## Ta2PSe2 (#164)
optB86b-vdW results
crystal density: 9.07 g/cm³
density of states at the Fermi level: 0.377 per eV per atom

## K3SbTe3 (P213)
r2SCAN+rVV10 results
crystal density: 3.78 g/cm³
signed distance to the hull of all other phases (positive above): -56 meV per atom
cohesive energy (E_coh): 2.80 eV per atom